DFT results

ordered Cd0.875Hg0.125S (space group P3m1, No. 156), neutral vacant cadmium site (site 4 of 7), vs. pure elements, 48 atoms/cell
functional: r2SCAN+rVV10
formation energy: 4.64 eV

GaAl3P3As (space group Amm2), neutral As-on-Al antisite (next to 4 P), 32-atom cell, from the pure elements
functional: hybrid DFT (HSE06)
remark: doubtful: it includes the strain energy of another functional's geometry
formation energy: 3.15 eV

Al2LaSi2 (space group I4/mmm, No. 139), neutral vacant aluminum site, vs. pure elements, 45 atoms/cell
functional: MACE-MPA-0 (machine-learned potential)
formation energy: 0.01 eV

Al4CoTi (space group Amm2, No. 38), neutral vacant cobalt site, vs. pure elements, 36 atoms/cell
functional: DFT (r2SCAN)
formation energy: 1.29 eV